Simulation summary

1. Bi3S2Te2 (space group C2/m): DFT (PBEsol) formation energy -0.2 eV atom⁻¹
2. Au6BBi2 (space group Fm-3m): PET-OMat-S (machine-learned potential) formation energy 0.2 eV atom⁻¹
3. CdCu2S4Si (space group I-42m): r2SCAN meta-GGA formation energy -0.6 eV atom⁻¹
4. fluorite-type SnO2 (space group Fm-3m): MACE-MPA-0 (machine-learned potential) formation energy -1.6 eV atom⁻¹; vs measured: SnO2 (rutile, P42/mnm): formation enthalpy = -138.8 kcal/mol